DFT results

Ti₂NbV₂Fe (C2/m), (100) in-plane biaxial strain of -1.5% by r²SCAN+rVV10 -> V/N 14.7 Å^3/atom
PtAgCu (P3m1) by HSEsol+SOC -> V/N 14.3 Å^3/atom
LiCaRuGa₃ (R3m), (0001) in-plane biaxial strain of +1.5% by r2SCAN meta-GGA -> V/N 17.9 Å^3/atom
TiSi₃C₄ (P-4m2) by PET-MAD-S 1.6 (machine-learned potential) -> V/N 11.0 Å^3/atom
CrGa₂S₄ (P-3m1), (0001) in-plane biaxial strain of -1.5% by r²SCAN+rVV10 -> V/N 19.8 Å^3/atom
InAlSe2 (C2/c) by rev-vdW-DF2 -> V/N 26.6 Å^3/atom
Nd₂AuZnSi₂ (P-6m2) by DFT (PBEsol) -> V/N 21.1 Å^3/atom
InGa₄BP₆ (P3m1) by r2SCAN meta-GGA -> V/N 19.7 Å^3/atom
Ti₃Sn (I4/mmm) by DFT (PBEsol) -> V/N 17.4 Å^3/atom
Al₄PAs₂Sb (R3m), under 1.5 GPa by DFT (PBEsol) -> V/N 23.3 Å^3/atom
K₄Be₄AsP₃ (Imm2) by HSE12 -> V/N 21.2 Å^3/atom
Mn₃CdN (Pm-3m) by HSE06 hybrid DFT (remark: not the ground state) -> V/N 14.7 Å^3/atom